First-principles data

polar orthorhombic (Pca21) HfO2 with La on 12.5% of the cation sites, Ce on 6.25% of the cation sites and compensating vacancies on 3.12% of the O sites, stress-free, one quasi-random Hf26La4Ce2O62 cell by r2SCAN+rVV10 (remark: not checked against measurements; the polar phase is strongly distorted) -> calculated energy gap (counting any defect levels) 1.93 eV
wurtzite GaN with 16.7% Y on the cation sublattice, (0001) film, biaxial strain ε = -2%, one Ga40Y8N48 quasirandom cell, lowest-lying unconstrained +P to −P path found, 48 f.u. by HSE06 on r2SCAN+rVV10 geometries -> calculated energy gap (at the transition state) 3.01 eV
Si-doped tetragonal ZrO2 (P42/nmc) with 6.25% of the cation sites substituted, fully relaxed, single Zr30Si2O64 SQS by r2SCAN+rVV10 (remark: not checked against measurements) -> calculated energy gap (counting any defect levels) 4.56 eV
Sn-doped tetragonal Hf0.5Zr0.5O2 (P42/nmc) with 6.25% of the cation sites substituted, fully relaxed, single Hf15Zr15Sn2O64 SQS by DFT (r2SCAN) (remark: not checked against measurements; the tetragonal cell has distorted in this method) -> calculated energy gap (counting any defect levels) 4.50 eV
bulk polar (Pca21) Hf0.5Zr0.5O2, ordered alloy, at +1% biaxial strain in its (111) plane by HSE06 on r2SCAN+rVV10 geometries (remark: not checked against measurements) -> calculated energy gap 5.73 eV
polar orthorhombic (Pca21) ZrO2 with Ti on 6.25% of the cation sites, film orientation (001), +1% biaxial strain, Zr30Ti2O64 simulation cell, one quasi-random structure by r2SCAN+rVV10 (remark: not checked against measurements) -> calculated energy gap (counting any defect levels) 3.45 eV
monolayer PtSe2 on a polar monolayer of α-In2Se3-type Ga2Se3, 1×1 on 1×1 cells, the polar layer strained to fit, the polar layer's dipole towards PtSe2, which lies on its fourfold side by HSE06 on r2SCAN+rVV10 geometries (remark: not checked against measurements) -> calculated energy gap 1.06 eV
layered hexagonal phase of AlN with an indium cation fraction of 33.3%, constrained to stay flat, wz (0001) in-plane lattice, ε∥ = -1%, 1 SQS, Al32In16N48 by DFT (r2SCAN) (remark: the same calculation in HSE06 missed its lab check) -> calculated energy gap (counting any defect levels) 2.36 eV
polar orthorhombic (Pca21) ZrO2 with Te on 12.5% of the cation sites, stress-free, one quasi-random Zr28Te4O64 cell by HSE06 on r2SCAN+rVV10 geometries (remark: not checked against measurements) -> calculated energy gap (counting any defect levels) 4.18 eV
zinc blende Al0.75Sc0.25N with Ga on 8.33% of the cation sites, stress-free, one quasi-random Al32Sc12Ga4N48 cell by r2SCAN+rVV10 (remark: the same calculation in HSE06 missed its lab check) -> calculated energy gap (counting any defect levels) 3.41 eV
t-phase ZrO2 (P42/nmc) with 3.12% Co (cation-site basis) and 1.56% compensating O vacancies (O-site basis), fully relaxed, single Zr31CoO63 SQS by DFT-LDA (remark: not checked against measurements) -> calculated energy gap (counting any defect levels) 0.77 eV
Ba-doped m-HfO2 (P21/c), 3.12 cat% Ba, with 1.56% compensating O vacancies, film constrained in plane to the (111) net of the polar phase, biaxially strained by -2%, own lowest-energy orientation, alloy modeled by one Hf31BaO63 SQS by HSE06 on r2SCAN+rVV10 geometries (remark: not checked against measurements; the monoclinic phase is strongly distorted) -> calculated energy gap (counting any defect levels) 5.82 eV
Zn-Hf co-doped wurtzite AlN with 8.33% Zn and 8.33% Hf on the cation sites, film orientation (0001), +3% biaxial strain, Al40Zn4Hf4N48 simulation cell, one quasi-random structure by HSE06 on r2SCAN+rVV10 geometries (remark: this method missed its lab check) -> calculated energy gap (counting any defect levels) 3.67 eV
monoclinic (P21/c) ZrO2 with Sn on 3.12% of the cation sites and uncompensated vacancies on 1.56% of the O sites, stress-free, one quasi-random Zr31SnO63 cell by DFT (r2SCAN) (remark: not checked against measurements) -> calculated energy gap (counting any defect levels) 2.70 eV
ZrO2 (polar orthorhombic, Pca2_1) co-doped with Al on 12.5% and Ti on 6.25% of cation sites, with charge-compensating vacancies on 3.12% of the O sublattice, fully relaxed, single Zr26Al4Ti2O62 SQS by HSE06 on r2SCAN+rVV10 geometries (remark: not checked against measurements) -> calculated energy gap (counting any defect levels) 4.46 eV
polar Pca2₁ HfO2 containing Sr on 3.12% of cation sites together with compensating O-site vacancies on 1.56% of O sites, zero external stress, single Hf31SrO63 SQS cell, concerted ferroelectric switching by O migration across the cation layers via Pbcm by HSE06 on r2SCAN+rVV10 geometries -> calculated energy gap (at the transition state) 4.99 eV
rock salt AlN with Lu on 25% of the cation sites, stress-free, one quasi-random Al36Lu12N48 cell by HSE06 on r2SCAN+rVV10 geometries (remark: this method missed its lab check) -> calculated energy gap (counting any defect levels) 3.05 eV
t-phase ZrO2 (P42/nmc) with 3.12% Mg (cation-site basis) and 1.56% compensating O vacancies (O-site basis), film constrained in plane to the (111) net of the polar phase, biaxially strained by -1%, own lowest-energy orientation, alloy modeled by one Zr31MgO63 SQS by r2SCAN+rVV10 (remark: not checked against measurements) -> calculated energy gap (counting any defect levels) 4.52 eV
AlN in the NaCl (B1) structure containing 6.25% zinc and 2.08% molybdenum on the metal sites, fully relaxed, single Al44Zn3MoN48 SQS by r2SCAN+rVV10 (remark: the same calculation in HSE06 missed its lab check) -> calculated energy gap (counting any defect levels) 0.97 eV
t-phase HfO2 (P42/nmc) with 6.25% Ca (cation-site basis) and 3.12% compensating O vacancies (O-site basis), fully relaxed, single Hf30Ca2O62 SQS by hybrid DFT (HSE06) (remark: not checked against measurements; the tetragonal cell is distorted, and is tetragonal only on average) -> calculated energy gap (counting any defect levels) 5.93 eV
polar orthorhombic (Pca21) Hf0.5Zr0.5O2 with Ti on 12.5% of the cation sites, (001) film at +2% biaxial strain, one quasi-random Hf14Zr14Ti4O64 cell by HSE06 on r2SCAN+rVV10 geometries (remark: not checked against measurements) -> calculated energy gap (counting any defect levels) 4.66 eV
antipolar orthorhombic (Pbca) HfO2 with Lu on 18.8% of the cation sites and compensating vacancies on 4.69% of the O sites, stress-free, one quasi-random Hf26Lu6O61 cell by HSE06 on r2SCAN+rVV10 geometries (remark: not checked against measurements) -> calculated energy gap (counting any defect levels) 5.73 eV
orthorhombic Ca2TiO4 in Pbca by HSE06 on r2SCAN+rVV10 geometries -> calculated energy gap 4.02 eV
head-to-tail 90° domain wall on (101) in tetragonal PbTiO3 by HSE06 on r2SCAN+rVV10 geometries (remark: not checked against measurements) -> calculated energy gap (of a single domain, on the supercell's k-mesh) 2.92 eV, calculated energy gap (with the walls, on the supercell's k-mesh) 2.96 eV, upward shift of the valence band top from its single-domain position -0.01 eV, conduction-band edge shift relative to a single domain 0.03 eV, size of the potential step across the wall 0.12 eV
anatase TiO2 with 2 P for Ti and 2 N for O in 8 formula units, lowest arrangement found, stress-free, space group P21 by DD-PBE0 on r2SCAN+rVV10 geometries (remark: not checked against measurements) -> calculated energy gap 3.37 eV
polar orthorhombic (Pca21) HfO2 with Zr on 75% of the cation sites, cell relaxed to zero stress, single Zr24Hf8O64 SQS, lowest-energy polarization inversion path found with no imposed uniformity, 32 f.u. by HSE06 on r2SCAN+rVV10 geometries -> calculated energy gap (at the transition state) 5.89 eV
wurtzite AlN with Mg on 16.7% of the cation sites and Hf on 16.7% of the cation sites, (0001) film at -3% biaxial strain, one quasi-random Al32Mg8Hf8N48 cell by DFT (PBEsol) (remark: the same calculation in HSE06 missed its lab check) -> calculated energy gap (counting any defect levels) 2.11 eV
t-phase HfO2 (P42/nmc) with 6.25% Ca (cation-site basis) and 3.12% compensating O vacancies (O-site basis), film constrained in plane to the (001) net of the polar phase, biaxially strained by 0%, own lowest-energy orientation, alloy modeled by one Hf30Ca2O62 SQS by DFT (r2SCAN) (remark: not checked against measurements; the tetragonal cell is distorted, and is tetragonal only on average) -> calculated energy gap (counting any defect levels) 4.69 eV
polar Pca2₁ HfO2 containing Sr on 6.25% of cation sites together with compensating O-site vacancies on 3.12% of O sites, film orientation (111), -2% biaxial strain, Hf30Sr2O62 simulation cell, one quasi-random structure by HSE06 on r2SCAN+rVV10 geometries (remark: not checked against measurements) -> calculated energy gap (counting any defect levels) 5.43 eV
bilayer of MoSSe (S-Mo-Se from the bottom) on MoSSe (Se-Mo-S from the bottom) in AbA CbC stacking, atomic planes listed from the bottom, A/B/C for anions and a/b/c for cations by HSE06 on r2SCAN+rVV10 geometries (remark: not checked against measurements) -> calculated energy gap 1.47 eV
180-degree domain wall lying in (010) in ferroelectric Pca21 ZrO2, with the tetragonal pattern reversed and the polar layers shifted by half a cell, at +1% biaxial strain across the polar axis by HSE06 on r2SCAN+rVV10 geometries (remark: not checked against measurements) -> calculated energy gap (of a single domain, on the supercell's k-mesh) 5.52 eV, calculated energy gap (with the walls, on the supercell's k-mesh) 5.33 eV, upward shift of the valence band top from its single-domain position 0.07 eV, conduction-band edge shift relative to a single domain -0.12 eV
antipolar o-HfO2 (Pbca), epitaxial constraint: polar phase (001), biaxial strain +3%, orientation chosen by lowest energy for this phase by HSE06 on r2SCAN+rVV10 geometries (remark: not checked against measurements) -> calculated energy gap 5.85 eV